DFT results

Crystal; Symmetry; System; Theory; Ionization potential (IP) [eV]
GdSeI; Pmmn; (001) surface; r²SCAN+rVV10; 6.70